Calculated properties

Compound  Symmetry  System  Theory  Result
YCoC  P42/mmc  -  r2SCAN, at 300 K with vibrations  volume at 300 K with vibrations by r2SCAN 15.40 Å³ per atom
cubic Sc₈Co₇Rh  Pm3̄m  (110) surface, spin-unpolarized  LDA  surface energy 2.0 J/m2
rhombohedral Mg₂SeS  R3̄m  -  HSE06  lattice thermal conductivity in its best direction at 300 K by the Boltzmann equation in HSE06 5.06 W/(m K)
orthorhombic LiY₂Mg₂AlB₁₂  Pmm2  (111) surface  r²SCAN  surface energy 1.9 J/m2